First-principles data

At the DFT (r2SCAN) level, TiTa14Ru in Cmmm shows a NN Ta–Ru separation of 2.76 angstrom, a NN Ti–Ta separation of 2.80 angstrom and a first-neighbor distance r(Ta–Ta) of 2.83 angstrom.

According to DFT (r2SCAN), LaUO2(CN2) in Cm, #8 has a NN C–N separation of 1.23 angstrom, a NN U–O separation of 2.28 angstrom and a NN La–O separation of 2.40 angstrom.

At the DFT (r2SCAN) level, ScZrZn3 in Cmcm, #63 shows a first-neighbor distance r(Zn–Zn) of 2.45 angstrom, a NN Sc–Zn separation of 2.85 angstrom and a NN Zr–Zn separation of 2.94 angstrom.

At the r2SCAN+rVV10 level, C19H12F4I2O2S in P-1, #2 shows a NN C–H separation of 1.08 angstrom, a NN C–F separation of 1.33 angstrom, a NN C–O separation of 1.35 angstrom, a first-neighbor distance r(C–C) of 1.38 angstrom, a NN O–S separation of 1.51 angstrom and a NN C–I separation of 2.08 angstrom.

At the DFT (r2SCAN) level, Zr4Co2AsP in Pm, #6 shows a NN Co–P separation of 2.34 angstrom, a NN Co–As separation of 2.43 angstrom and a NN Zr–Co separation of 2.65 angstrom.

At the DFT (r2SCAN) level, Sc2AlGe2 in P4/mbm shows a first-neighbor distance r(Ge–Ge) of 2.49 angstrom, a NN Al–Ge separation of 2.63 angstrom and a NN Sc–Ge separation of 2.73 angstrom.

According to DFT (r2SCAN), Nb4ZnInC2 in P-6m2, #187 has a NN Nb–C separation of 2.17 angstrom, a NN Nb–Zn separation of 2.85 angstrom and a NN Nb–In separation of 3.04 angstrom.

According to r2SCAN+rVV10, RbTmCl4 in C2/c, #15 has a NN Tm–Cl separation of 2.49 angstrom and a NN Rb–Cl separation of 3.18 angstrom.

At the DFT (r2SCAN) level, CrNpOSe2 in C2/m, #12 shows a NN Cr–O separation of 2.01 angstrom, a NN Np–O separation of 2.35 angstrom and a NN Cr–Se separation of 2.54 angstrom.

According to DFT (r2SCAN), Sr2GaRuO6 in C2/m has a NN Ru–O separation of 1.95 angstrom, a NN Ga–O separation of 1.96 angstrom and a NN Sr–O separation of 2.54 angstrom.

At the DFT (r2SCAN) level, TiFePt14 in P4/mmm, #123 shows a NN Fe–Pt separation of 2.73 angstrom, a first-neighbor distance r(Pt–Pt) of 2.73 angstrom and a NN Ti–Pt separation of 2.73 angstrom.

At the DFT (r2SCAN) level, EuIr2B2 in Fddd shows a NN Ir–B separation of 2.09 angstrom and a NN Eu–B separation of 3.02 angstrom.

According to DFT (r2SCAN), YScMgAg in P4mm, #99 has a NN Sc–Ag separation of 2.96 angstrom, a NN Sc–Mg separation of 3.10 angstrom and a NN Y–Ag separation of 3.17 angstrom.

According to r2SCAN+rVV10, C7H6N2O5 in Cc, #9 has a NN C–H separation of 1.08 angstrom, a NN O–N separation of 1.22 angstrom, a NN C–O separation of 1.33 angstrom and a first-neighbor distance r(C–C) of 1.38 angstrom.

According to DFT (r2SCAN), CaLa4Si3O13 in P63 has a NN Si–O separation of 1.62 angstrom, a NN La–O separation of 2.32 angstrom and a NN Ca–O separation of 2.37 angstrom.

According to DFT (r2SCAN), RbHoP4O12 in P21/c has a NN P–O separation of 1.48 angstrom, a NN Ho–O separation of 2.27 angstrom and a NN Rb–O separation of 2.90 angstrom.

According to DFT (r2SCAN), Ca4Au3Si in Pmm2, #25 has a NN Au–Si separation of 2.69 angstrom, a first-neighbor distance r(Au–Au) of 2.85 angstrom, a NN Ca–Au separation of 3.03 angstrom and a NN Ca–Si separation of 3.07 angstrom.

According to DFT (r2SCAN), Ti3Ta3Ge4 in Amm2, #38 has a first-neighbor distance r(Ge–Ge) of 2.50 angstrom, a NN Ti–Ge separation of 2.57 angstrom and a NN Ta–Ge separation of 2.62 angstrom.

At the DFT (r2SCAN) level, Y2Au4Ga5 in Fmmm shows a NN Au–Ga separation of 2.58 angstrom, a first-neighbor distance r(Ga–Ga) of 2.62 angstrom and a NN Y–Au separation of 3.10 angstrom.

According to DFT (r2SCAN), BaCaMg2In2 in P-3m1, #164 has a NN Mg–In separation of 2.95 angstrom, a NN Ca–Mg separation of 3.32 angstrom and a NN Ba–In separation of 3.82 angstrom.

According to r2SCAN+U, EuNpO4 in C2/c, #15 has a NN Np–O separation of 2.00 angstrom and a NN Eu–O separation of 2.36 angstrom.

At the DFT (r2SCAN) level, Rh4Zn3Ge in P4/mmm shows a NN Rh–Ge separation of 2.57 angstrom and a NN Rh–Zn separation of 2.57 angstrom.

According to DFT (r2SCAN), VFeRuZn in F-43m has a NN Fe–Zn separation of 2.55 angstrom, a NN V–Fe separation of 2.55 angstrom and a NN V–Ru separation of 2.55 angstrom.

According to DFT (r2SCAN), Y2Ru2Si2C in C2/m has a NN Ru–C separation of 1.88 angstrom, a NN Ru–Si separation of 2.37 angstrom and a NN Y–C separation of 2.63 angstrom.

According to r2SCAN+U+rVV10, NaTi2Cl7 in P2_1/m, #11 has a NN Ti–Cl separation of 2.28 angstrom and a NN Na–Cl separation of 2.79 angstrom.

According to r2SCAN+rVV10, EuHAt in P4/nmm, #129 has a NN Eu–H separation of 2.44 angstrom and a NN Eu–At separation of 3.42 angstrom.

At the r2SCAN+rVV10 level, GeO in I4/m shows a NN Ge–O separation of 1.93 angstrom.

At the DFT (r2SCAN) level, AgNbSe2 in P6_3/mmc, #194 shows a NN Ag–Se separation of 2.51 angstrom and a NN Nb–Se separation of 2.59 angstrom.

According to DFT (r2SCAN), V15Ru in Pm-3m has a first-neighbor distance r(V–V) of 2.58 angstrom and a NN V–Ru separation of 2.59 angstrom.

At the DFT (r2SCAN) level, ScTaMn4 in R3m, #160 shows a first-neighbor distance r(Mn–Mn) of 2.46 angstrom, a NN Sc–Mn separation of 2.85 angstrom and a NN Ta–Mn separation of 2.90 angstrom.

According to r2SCAN+rVV10, Pu2OBr8 in Immm, #71 has a NN Pu–O separation of 2.02 angstrom and a NN Pu–Br separation of 2.63 angstrom.

According to r2SCAN+U, purple bronze TlMo6O17 has a NN Mo–O separation of 1.73 angstrom and a NN Tl–O separation of 2.97 angstrom.